Calculated properties

- monoclinic Rb2SBr4I2 in C2/m: PBEsol calculated minimum direct band gap 1.029 eV
- orthorhombic HgZnS2 in Pna2_1, ε_biax = +2% in the (001) plane, all other strains zero: LDA calculated minimum direct band gap 0.419 eV
- tetragonal Al2CO in I-42d: HSE06 calculated minimum direct band gap 3.302 eV
- orthorhombic SnSi3 in Pmmn, ε_[010] = -3%, uniaxial: HSE06 calculated minimum direct band gap 0.949 eV